Calculated properties

harmonic transition-state theory on rev-vdW-DF2 predicts that RhCl(PF3)2(ads) → Rh(PF3)2(ads) + Cl(ads) on Rh(111) at a B precoverage of 23.5 nm⁻² (surface cell area 1.57 nm²) (remark: this method missed its lab check on clean surfaces' barriers; the layer has a lower arrangement that the search missed; the surface itself rearranges; the search may have missed a lower arrangement of the layer; no saddle, and the path may rise further; may be too fast, as any rise to the separated fragments isn't counted) has a log10 γ at 300 °C, γ = reaction probability per gas-surface collision of 0.0.
harmonic transition-state theory on rev-vdW-DF2 predicts that CH3CH2I* → C2H5* + I* on Ru(0001) precovered with 1.3 cod nm⁻² (1.59 nm² cell, cod: 1,5-cyclooctadiene) (remark: this method missed its lab check on clean surfaces' barriers; any barrier to entering the layer is left out; further bonds break past the saddle) has a common logarithm of the reaction probability per surface collision from the gas phase at 300 °C, layer blocking not included of 0.0.
harmonic transition-state theory on optB88-vdW//rev-vdW-DF2 gives the decomposition of surface-bound Ir(CH2CHCH2)3 to surface-bound Ir(CH2CHCH2)2(CH2CCH2) and H on Ir(111) with 5.6 coadsorbed CO per nm² (surface cell area 1.61 nm²) (remark: the same calculation in rev-vdW-DF2 missed its lab check on clean surfaces' barriers; the barrier may be too low, as DFT didn't follow the whole path; any barrier to entering the layer is left out; may be too fast, as any rise to the separated fragments isn't counted) a common logarithm of the reaction probability per surface collision from the gas phase at 300 °C, layer blocking not included of 0.0.
harmonic transition-state theory on rev-vdW-DF2 predicts that loss of SiH3 from adsorbed SiH3N(CH3)2, giving N(CH3)2* and SiH3*, on Si-terminated NbSi2(10-12) already carrying 7.8 CH3 per nm² (surface cell area 1.53 nm²) (remark: this method missed its lab check on clean surfaces' barriers; the saddle has no imaginary mode on a rigid slab; the surface itself rearranges; the layer rearranges into a higher form than its reference, and a lower one may exist; may include a further rebuilding of the surface; may be too fast, as any rise to the separated fragments isn't counted) has a common logarithm of the reaction probability per surface collision from the gas phase at 300 °C, layer blocking not included of -16.7.
harmonic transition-state theory on RPBE//rev-vdW-DF2 gives the decomposition of surface-bound BH3 to surface-bound BH2 and H on Mo(110) with 4.5 coadsorbed N(CH3)2 per nm² (surface cell area 1.12 nm²) (remark: the layer rearranges into a higher form than its reference, and a lower one may exist; any barrier to entering the layer is left out) a common logarithm of the reaction probability per surface collision from the gas phase at 300 °C, layer blocking not included of 0.0.
harmonic transition-state theory on optB88-vdW//rev-vdW-DF2 gives the formation of RhCl2* and Cl* from RhCl3* on the Al/Rh-terminated RhAl(110) slab with H preadsorbed at an areal density of 11.9 nm⁻² (surface cell area 1.01 nm²) (remark: the same calculation in rev-vdW-DF2 missed its lab check on clean surfaces' barriers; any barrier to entering the layer is left out; may be too fast, as any rise to the separated fragments isn't counted) a common logarithm of the reaction probability per surface collision from the gas phase at 300 °C, layer blocking not included of 0.0.
harmonic transition-state theory on optB88-vdW//rev-vdW-DF2 predicts that the reaction Ni(dmap)2* → Ni(CH3N(CH3)CH2C(CH3)O)(dmap)* + H* on Al/Ni-terminated NiAl(110) precovered with 1.2 dmap per nm² (1.64 nm² cell, dmap: 1-dimethylamino-2-propoxide) (remark: the same calculation in rev-vdW-DF2 missed its lab check on clean surfaces' barriers; the layer has a lower arrangement that the search missed; the search may have missed a lower arrangement of the layer; any barrier to entering the layer is left out; may be too fast, as any rise to the separated fragments isn't counted) has a common logarithm of the reaction probability per surface collision from the gas phase at 300 °C, layer blocking not included of 0.0.
harmonic transition-state theory on r2SCAN+rVV10//rev-vdW-DF2 predicts that MoO2Br2* dissociation into MoO2Br* and Br* on the Si-terminated (112) surface of tetragonal MoSi2 with 8.1 preadsorbed Cl atoms per nm² (surface cell area 1.24 nm²) (remark: the same calculation in rev-vdW-DF2 missed its lab check on clean surfaces' barriers; the layer has a lower arrangement that the search missed; the barrier may be far too high, as the path may not begin at the reactant's lowest pose; the saddle has no imaginary mode on a rigid slab; the surface itself rearranges; the layer rearranges into a higher form than its reference, and a lower one may exist; may include a further rebuilding of the surface; may be too fast, as any rise to the separated fragments isn't counted) has a common logarithm of the reaction probability per surface collision from the gas phase at 300 °C, layer blocking not included of -12.8.
harmonic transition-state theory on r2SCAN+rVV10//rev-vdW-DF2 gives the reaction Si3H8* → SiH3SiH2* + SiH3* on Ni/Si-terminated NiSi(111) precovered with 8.6 CO per nm² (1.16 nm² cell) (remark: the same calculation in rev-vdW-DF2 missed its lab check on clean surfaces' barriers; the barrier may be too high, as the path starts above the reactants' lowest state; the surface itself rearranges; the layer rearranges into a higher form than its reference, and a lower one may exist) a common logarithm of the reaction probability per surface collision from the gas phase at 300 °C, layer blocking not included of -32.9.
harmonic transition-state theory on rev-vdW-DF2 gives CH3CH(CH2)CH3 transfer from adsorbed CpAl(CH3CH(CH2)CH3)2 to the Al/Ru-terminated RuAl(110) surface to leave adsorbed CpAl(CH3CH(CH2)CH3) (remark: this method missed its lab check on barriers; the barrier may be too low, as DFT didn't follow the whole path) a log10 γ at 300 °C, γ = reaction probability per gas-surface collision of 0.0.
harmonic transition-state theory on RPBE//rev-vdW-DF2 gives loss of C2H5 from adsorbed Al(C2H5)3, giving Al(C2H5)2* and C2H5*, on Al-terminated Al3Ti(110) already carrying 2.9 N(CH3)2 per nm² (surface cell area 1.4 nm²) (remark: any barrier to entering the layer is left out; may be too fast, as any rise to the separated fragments isn't counted) a common logarithm of the reaction probability per surface collision from the gas phase at 300 °C, layer blocking not included of -23.1.
harmonic transition-state theory on r2SCAN+rVV10//rev-vdW-DF2 gives the reaction SiH2I2* → SiH2I* + I* on Ni-terminated δ-Ni2Si(100) (axes b < a < c) precovered with 5.7 I per nm² (surface cell area 1.05 nm²) (remark: the same calculation in rev-vdW-DF2 missed its lab check on clean surfaces' barriers; a lower path, on which other bonds change too, may exist) a common logarithm of the reaction probability per surface collision from the gas phase at 300 °C, layer blocking not included of -0.9.
harmonic transition-state theory on r2SCAN+rVV10//rev-vdW-DF2 gives the reaction Ti(N(CH3)2)2Cl2* → Ti(N(CH3)2)2Cl* + Cl* on Al-terminated γ-TiAl(110) precovered with 5.8 C2H5 per nm² (surface cell area 1.37 nm²) (remark: the same calculation in rev-vdW-DF2 missed its lab check on clean surfaces' barriers; the barrier may be too high, as the path starts above the reactants' lowest state; the surface itself rearranges; the energy of spin polarization is rev-vdW-DF2's; the program warned about an electronic state; the layer rearranges into a higher form than its reference, and a lower one may exist; may include a further rebuilding of the surface; the slab's lower magnetic state isn't used; may be too fast, as any rise to the separated fragments isn't counted) a common logarithm of the reaction probability per surface collision from the gas phase at 300 °C, layer blocking not included of -11.2.